Simulation summary

Calculations on Sr2FeAlO6 (P4/mmm) with r2SCAN yield a formation enthalpy of -2.6 eV/atom.